Ag5BrCl5 (C2/m, no. 12) by r²SCAN → density of states at the Fermi level 0.37 per eV per atom
Hf3Zr3MnTe2 (P-62m) by r²SCAN → unsigned quadrupole coupling constant (QCC) of Zr 12.3 MHz, highest nuclear quadrupole resonance frequency of zirconium 3.65 MHz, manganese electric field gradient (Vzz) 0.16 ×10²¹ V/m², asymmetry parameter η of the Mn EFG tensor 0.00, unsigned quadrupole coupling constant (QCC) of Mn 1.24 MHz, highest nuclear quadrupole resonance frequency of manganese 0.372 MHz
double perovskite NaBa2IO6 by r²SCAN shifted to the HSE06 gap → direct absorption onset at α = 10 μm⁻¹ 5.88 eV, direct-transition absorption coefficient α(589 nm) 0.00 per μm, ideal solar cell efficiency for a 0.5 μm thick absorber with direct absorption only 0.0 %
SrMoN3 (P1, no. 1) by HSE → computed minimum direct energy gap 1.61 eV, computed E_gap with SO coupling 1.41 eV
Ca2PdSnO6 (P21/c, no. 14) by r²SCAN → mean Ca Bader volume 11.3 Å3, mean Pd Bader volume 10.9 Å3, mean Sn Bader volume 9.7 Å3, mean O Bader volume 12.6 Å3
MgPtCuZn (F-43m, no. 216) by r²SCAN → real part of the dielectric function at 633 nm -14, imaginary part of the relative permittivity at 633 nm 4.0
SrNiPdO4 (Imma, no. 74) by HSE → computed minimum direct energy gap 2.07 eV
Sc2ZnSb (Amm2, no. 38) by r²SCAN → L* (CIELAB colour) 70, colour parameter a* -1, b* (CIELAB color) -3, CIELAB chroma C* 3
Ba2Pt4Ga3Sb (P-4m2) by r²SCAN → N(EF) with SOC 0.38 per eV per atom
Sr2AuGeSi2 (Fmmm, no. 69) by r²SCAN (remark: metallic, and in good metals electrons carry most of the heat) → bulk/shear modulus ratio 1.34, speed of sound (longitudinal) 4.78 km s⁻¹, transverse sound velocity 2.92 km s⁻¹, average speed of sound 3.23 km s⁻¹, Debye characteristic temperature 333 K, minimum lattice thermal conductivity 0.71 W/(m·K)
TlTaOBr4 (C2, no. 5) by r²SCAN+rVV10 → thallium electric field gradient (Vzz) -2.98 ×10²¹ V/m², asymmetry parameter η of the Tl EFG tensor 0.21, tantalum electric field gradient (Vzz) -61.7 ×10²¹ V/m², asymmetry parameter η of the Ta EFG tensor 0.06, unsigned quadrupole coupling constant (QCC) of Ta 4733 MHz, highest nuclear quadrupole resonance frequency of tantalum 1014 MHz
Rb2TlPaTe4 (P2/m, no. 10) by r²SCAN+rVV10 → minimum Pa–Te interatomic distance 2.93 angstrom, minimum Tl–Te interatomic distance 3.35 angstrom, minimum Rb–Te interatomic distance 3.52 angstrom